{"formula": "Ge1 Si3", "sg": "Imm2, no. 44", "case": "neutral Si self-interstitial (Si_i), cell size N_atoms = 32", "xc": "r2SCAN meta-GGA", "max. displacement of host atoms [Å]": 0.108}